formula, symmetry, theory, electron density-of-states effective mass (HSE06) [m_e]
Ag2BeSiS4, "I-4, no. 82", "HSE06 with spin-orbit coupling where it matters, at 300 K", 0.26
MgSnSb2, I-42d, "HSE06 with spin-orbit coupling where it matters, at 300 K", 0.08
CuInSnS4, Imma, "HSE06 with spin-orbit coupling where it matters, at 300 K", 0.71
FeSi-type OsSi, "P213, no. 198", "HSE06 with spin-orbit coupling where it matters, at 300 K", 3.79
InAsSe, "Pnma, no. 62", "HSE06 with spin-orbit coupling where it matters, at 300 K", 0.40
AgIn5Te8, P-42m, "HSE06 with spin-orbit coupling where it matters, at 300 K", 0.12
SrAg2GeS4, "I222, no. 23", "HSE06 with spin-orbit coupling where it matters, at 300 K", 0.27
ullmannite-type IrSbSe, P213, "HSE06 with spin-orbit coupling where it matters, at 300 K", 4.01